aqueous-phase [Ag(C2H3O2)2]−, linear, singlet, ligand bound by 2 carboxyl O; ligand, in any protonation state: acetate
functional: B3LYP-D4/C-PCM with no outer waters
highest harmonic wavenumber: 3159 cm-1